Simulation summary

| formula | symmetry | functional | remark | formation energy referenced to the Pmn21 phases of Ag2HgSiTe4 and Ag2HgSiSe4 [meV atom⁻¹] |
|---|---|---|---|---|
| Ag2HgSiTe2Se2 | Pc | HSE06 | doubtful: it includes the strain energy of another functional's geometry | 5.757 |